First-principles data

GaO8P2Sr in C2/m by r2SCAN => mean distance between the strontium site and the 10 closest atoms 2.791 Å